{"compound": "Fe2CoGa", "space_group": "P4/mmm", "experiment": "Fe2CoGa (L2_1, Fm-3m): saturation moment per atom 1.27 μB", "method": "r2SCAN meta-GGA", "maximum local moment m_max [μ_B]": 2.78, "spontaneous magnetization [T]": 1.67, "magnitude of the spin polarization at the Fermi level [%]": 14, "min(E_non-FM) − EFM [meV per magnetic atom]": 146.8}
{"compound": "CoF6Ti", "space_group": "R-3, rhombohedral", "method": "PBEsol+U+V", "d-orbital contribution to the valence band maximum from PBEsol+U+V [%]": 34, "mean Hubbard parameter U from linear-response calculations [eV]": 8.05, "mean linear-response V (metal–ligand) [eV]": 1.27}
{"compound": "Cr3F7", "space_group": "P2/c, monoclinic", "method": "r2SCAN+U", "heat of formation [eV per atom]": -2.79}
{"compound": "H2KO4Os", "space_group": "C2221, orthorhombic", "method": "r2SCAN meta-GGA", "heat of formation [eV per atom]": -1.27}
{"compound": "Au4Ga4Sr", "space_group": "I422, tetragonal", "method": "r2SCAN meta-GGA", "crystallographic density Dx [g/cm³]": 10.06, "E_compound − E_competing phases [meV/atom]": 31, "cohesion energy [eV per atom]": 3.41, "D(EF) [per eV per atom]": 0.17}
{"compound": "O8RbS2Sc", "space_group": "P-3, trigonal", "method": "r2SCAN meta-GGA", "crystallographic density Dx [g/cm³]": 2.94, "E_compound − E_competing phases [meV/atom]": -22, "cohesion energy [eV per atom]": 5.00}
{"compound": "Be3GaTi2", "space_group": "R-3m, rhombohedral", "system": "no spin", "method": "r2SCAN meta-GGA", "crystallographic density Dx [g/cm³]": 4.44, "cohesion energy [eV per atom]": 4.23, "D(EF) [per eV per atom]": 0.85}
{"compound": "AlCaCuP2", "space_group": "P3m1, trigonal", "method": "r2SCAN+rVV10", "heat of formation [eV per atom]": -0.85}
{"compound": "AuITe", "space_group": "P21/c, monoclinic", "method": "r2SCAN+D3", "heat of formation [eV per atom]": -0.13}
{"compound": "Ag2BaGeS4", "space_group": "I-42m, tetragonal", "method": "PBEsol, Reuss's bound at 300 K", "Reuss lower bound on the bulk modulus at room temperature from GGA-PBEsol [GPa]": 47}
{"compound": "Cs2F4Mg", "space_group": "I4/mmm, tetragonal", "method": "r2SCAN+rVV10", "crystallographic density Dx [g/cm³]": 4.85, "E_compound − E_competing phases [meV/atom]": -4, "cohesion energy [eV per atom]": 4.39}
{"compound": "BeCrF4Hg", "space_group": "P4/n, tetragonal", "method": "r2SCAN+rVV10", "volume per atom [Å³ per atom]": 16.0}